Calculated properties

1. pristine TiN(100), reaction [C5H9O2]* + MoO2Cl2 → Cl* + [C5H9O2]MoO2Cl* at a full inhibitor layer of pivalic acid (bound by tBuCOOH → C5H9O2* + ½ H2; 3.9 per nm²), less one molecule per cell,, 1.78 nm² cell: r2SCAN+rVV10 (remark: an unconfirmed saddle; other bonds change too) qB(reacting Ti, TS) from Bader charge analysis 1.96 e, qB(reacting O, TS) from Bader charge analysis -1.21 e, qB(reacting Mo, TS) from Bader charge analysis 2.46 e, qB(reacting Cl, TS) from Bader charge analysis -0.69 e
2. hydroxylated α-cristobalite SiO2(101) (4.9 OH/nm², single silanols), etch step (*O)3TiF + HF(g) + H2O(g) → (*O)2TiF2···*OH + H2O(g) (HF adding across the Ti-O back bond, with H2O as the proton's relay; Ti in place of the reacting Si atom), 1.63 nm² cell: r2SCAN+rVV10 (remark: charges from the smooth valence density) Bader charge QB (reacting Ti, TS) 2.39 e, Bader charge QB (reacting F, TS) -0.74 e
3. bare tetragonal SrTiO3(001), SrO-ended, etch step *Sr + *OH + HF(g) → *Sr-F + H2O(g) (HF turning OH into H2O, with its F going to Sr; once the site has reacted with 1 HF), 1.21 nm² cell: r2SCAN+rVV10 (remark: the saddle covers only a later part of the step) Bader charge of the reacting Ti atom in the activated complex 2.30 e, Bader charge of the reacting O atom in the activated complex -1.26 e, Bader charge of the reacting F atom in the activated complex -0.85 e, Bader charge of the reacting H atom in the activated complex 0.64 e
4. fluorinated anatase TiO2(101), with 10.3 F per nm², ligand transfer F* + SiCl2(CH3)2 → Cl* + SiFCl(CH3)2, which hands Cl to a top Ti atom (originally bonded to 4 O and 2 F), 1.16 nm² cell: r2SCAN+rVV10 Bader charge of the reacting Ti atom in the activated complex 2.38 e, Bader charge of the reacting F atom in the activated complex -0.78 e, Bader charge of the reacting Si atom in the activated complex 2.95 e, Bader charge of the reacting Cl atom in the activated complex -0.61 e
5. bare C54-TiSi2(001), reaction HfCl4 → HfCl3* + Cl* at a full inhibitor layer of butanal (bound by butanal → C4H7O* + H*; 3.8 per nm²), less one molecule per cell,, 1.57 nm² cell: r2SCAN+rVV10 (remark: other bonds change too; the inhibitors move aside, over an unknown barrier; the slab has a lower form) qB(reacting Ti, TS) from Bader charge analysis 1.38 e, qB(reacting Hf, TS) from Bader charge analysis 2.27 e, qB(reacting Cl, TS) from Bader charge analysis -0.64 e
6. Ru(0001)-(2×2)-O surface (0.25 ML, hcp sites), reaction Ti(NMe2)4 → Ti(NMe2)3* + NMe2* (dissociative adsorption), 1.01 nm² cell: r2SCAN+rVV10 (remark: crowded by its periodic images; other bonds change too; the saddle covers only a later part of the step) net charge of the reacting Ti atom from Bader analysis of the transition state 2.04 e, net charge of the reacting N atom from Bader analysis of the transition state -1.06 e